Computed values

1. ordered Cd0.375Zn0.625O [P3m1], on the lattice of Mg3Zn5O8: r²SCAN average nearest-neighbour interatomic distance 1.929 Å, average distance from the Cd site to its 4 nearest neighbors 2.084 Å
2. ZnSn4Se5 [I4], on the lattice of CdSn4Se5: GGA-PBEsol average nearest-neighbour interatomic distance 2.726 Å, average distance from the Zn site to its 6 nearest neighbors 2.786 Å
3. WInO4 [P21/c], -3.6% uniaxial strain along [100], other dimensions held: r²SCAN average nearest-neighbour interatomic distance 1.952 Å, minimum distance from O to its nearest neighbors 1.907 Å, longest O–X distance (X = first-shell neighbor) 2.149 Å
4. ZnYSn2 [P4/mmm], on the lattice of MgYSn2: r²SCAN average nearest-neighbour interatomic distance 3.226 Å, average distance from the Zn site to its 12 nearest neighbors 3.272 Å
5. Zn3Si [Pmm2], on the lattice of Cu3Si: GGA-PBEsol average nearest-neighbour interatomic distance 2.480 Å, average distance from the Zn site to its 12 nearest neighbors 2.544 Å
6. ordered In0.5Al1.5NAs [P3m1], +2.4% shear strain between [1-100] and [11-20]: r²SCAN average nearest-neighbour interatomic distance 2.150 Å, minimum distance from N to its nearest neighbors 1.877 Å, longest N–X distance (X = first-shell neighbor) 2.227 Å
7. MgBr2 [R-3m], on the lattice of MgCl2: r2SCAN+D3(BJ) average nearest-neighbour interatomic distance 2.574 Å, average distance from the Br site to its 3 nearest neighbors 2.574 Å
8. Al2B3P4Sb [R3m], on the lattice of Al2B3P4As: r²SCAN average nearest-neighbour interatomic distance 2.080 Å, average distance from the Sb site to its 4 nearest neighbors 2.192 Å
9. YAuSO [Cm]: GGA-PBEsol (remark: doubtful) average nearest-neighbour interatomic distance 2.148 Å, nearest-neighbor distance averaged over O atoms 2.041 Å, nearest-neighbor distance averaged over S atoms 2.238 Å
10. ordered SnS0.2Se0.2Te0.6 [Cm]: GGA-PBEsol (remark: doubtful) average nearest-neighbour interatomic distance 2.975 Å
11. Ag2Ni3In [R-3m], on the lattice of Mg2Ni3In: r²SCAN average nearest-neighbour interatomic distance 2.644 Å, average distance from the Ag site to its 16 nearest neighbors 2.985 Å
12. Sr3ZnN2O [P4/mmm], on the lattice of Ba3ZnN2O: r²SCAN average nearest-neighbour interatomic distance 2.255 Å, avg. 1NN shell distance (Sr site) 2.831 Å